{"formula": "Ba-Sr-Ca-Sn compound BaSrCa2Sn2", "sg": "Pmn21", "case": "applied [001]–[100] shear of +5.4%", "xc": "GGA-PBE", "theoretical lowest direct bandgap [eV]": 0.312}